Calculated properties

[r²SCAN+rVV10] cubic CaK2F4 (space group Fd-3m): volume = 19.4 Å³ per atom
[VASP (r²SCAN)] Zn-doped InP (9×10¹⁴ cm⁻³) under +0.36% strain (remark: the next with an even envelope): next-level splitting = 16.6 meV